DFT results

1. Sr2AuP (R3m), lattice parameters set to Ba2AuP values: r²SCAN+D4 electron effective mass m* 0.46 m_e
2. Pb3Cd2S5 (I4/mmm): r2SCAN electron effective mass m* 0.27 m_e
3. half-Heusler TiPtGe (F-43m), +3.6% shear strain between [001] and [110]: r2SCAN (remark: doubtful) electron effective mass m* 0.59 m_e
4. Ca2HfO4 (I4/mmm): MGGAC electron effective mass m* 0.53 m_e
5. C7H6N4Se (P-1): rVV10 (remark: doubtful) electron effective mass m* 4.52 m_e
6. C12H6N2O2S2 (P21/c), pressurized to 2 GPa: rVV10 (remark: doubtful: the cell isn't fully relaxed) electron effective mass m* 2.45 m_e
7. Cd2HgMgTe4 (Cm): LDA electron effective mass m* 0.05 m_e
8. Sc2GeO4 (R-3m), pressurized to 1.5 GPa: r2SCAN electron effective mass m* 0.62 m_e
9. GeH8 (I-4m2), pressurized to 1 GPa: HSE06+D3 electron effective mass m* 1.15 m_e
10. NaLi2AcSb2 (P-3m1): PBEsol electron effective mass m* 0.32 m_e
11. Sr2AsCl (R-3m): PBEsol electron effective mass m* 0.43 m_e
12. B5PAs3Sb (R3m), under biaxial strain of -0.5% in the (0001) plane: GFN1-xTB (tight binding) electron effective mass m* 0.38 m_e